francium silver gallium fluoride (Fr2AgGaF6) (space group No. 225), +0.75% isotropic strain within the (111) plane by DFT (PBEsol) (remark: without LO-TO splitting) → highest phonon wavenumber at q = 0 (without LO–TO splitting) 480 cm⁻¹
Al4N2PAs (space group Pmm2) by HSE06 hybrid DFT → density of states within about 0.4 eV of the Fermi energy 0.072 states/eV per atom, ω_max(Γ) of the simulation cell 615.7 cm⁻¹
copper zirconium phosphide (Cu2ZrP2) (space group No. 164), uniaxial strain ∥ [0001]: +1.5% by DFT-LDA → cell volume per atom 14.8 A^3/atom
magnesium zinc sulfide (MgZn2S3) (space group No. 156), at 1 gigapascals by PET-OMAD-S (machine-learned potential) → cell volume per atom 20.0 A^3/atom
Sn2Ge2SSe3 (space group No. 160) by r2SCAN meta-GGA (remark: doubtful: the gap is so narrow that the bands may be inverted) → direction-averaged hole mass mh (harmonic mean) 0.315 m_e
intermetallic Ni6Au3ZnCu2 (space group No. 12) by r2SCAN meta-GGA → net magnetization 0.27 μB/atom
barium strontium oxide (BaSrO8) (space group No. 5) by DFT (PBEsol) → B0 58 GPa
KYF4 (potassium yttrium tetrafluoride) (space group No. 123) by r2SCAN meta-GGA → enthalpy of formation -4.03 eV per atom
2H delafossite silver aluminium oxide by M06-2X → calculated direct gap Eg,dir 7.723 eV
intermetallic Sr2PtAl (space group No. 160) by PET-OMat-S (machine-learned potential) → enthalpy of formation -0.67 eV per atom
cadmium lead fluoride (CdPbF6) (space group No. 148) by DFT (PBEsol) → cell volume per atom 16.3 A^3/atom
TaNbVW (space group F-43m) by HSE06 hybrid DFT → density of states within about 0.2 eV of the Fermi energy 0.971 states/eV per atom, ⟨vF⟩ 5.967 10⁵ m/s